Simulation summary

At the scalar-relativistic MP2 level, an isolated Y⁰–Rh⁰ atom pair (lowest electronic state found, relative to the separated-atom limit) (remark: not checked against measurements; less sure, as one determinant describes the pair poorly; far from CCSD(T), as second order isn't enough) shows an interaction energy ΔE_int at 1.5 Å of 8.435 eV and an interaction energy ΔE_int at 1.6 Å of 1.709 eV.